Computed values

orthorhombic YAu4In [Cmmm]
functional: BLYP
mean atomic volume: 21.4 Å³/atom

rhombohedral GaAl7N4P4 [R3m]
functional: PET-OMAD-S (machine-learned potential)
lowest zone-center optical phonon frequency (negative if imaginary): 43.88 1/cm

tetragonal TaGeSi [I4mm]
functional: BEEF-vdW
ΔH_f: -0.22 eV/atom

cubic NaMgHgSb [F-43m]
functional: r2SCAN+rVV10
computed energy band gap: 0.52 eV

tetragonal ordered Sn0.5Ge0.5S2 [I-4]
functional: PBEsol
Γ-point frequency of the computational cell's topmost phonon branch: 401.1 1/cm
ΔE_mix vs. I-42d GeS2 and I-42d SnS2: -4.525 meV per atom

monoclinic ordered AlP0.5Sb0.5 [C2/m], fixed Ga2PSb cell
functional: r²SCAN
lowest zone-center optical phonon frequency (negative if imaginary): 99.28 1/cm

orthorhombic Y2Pd2CdHgGe4 [C222]
functional: r²SCAN
mean atomic volume: 19.6 Å³/atom

hexagonal RbCuTe [P-6m2]
functional: GW (G0W0@PBEsol)
computed direct band gap: 1.351 eV